First-principles data

| Formula | Symmetry | System | Method | Remark | Result |
|---|---|---|---|---|---|
| Cr3N | P6322 | (11-20) surface, 9.2 Å film | r²SCAN | - | mean density of states in a window of roughly ±0.2 eV centred on EF 0.901 states/eV per atom |
| ordered In₀.₂₅Ga₀.₇₅P₀.₂₅As₀.₇₅(010) surface | P1 | 4.0 Å thick | LDA | doubtful: it includes the strain energy of another functional's geometry | specific surface energy 0.6 J m-2 |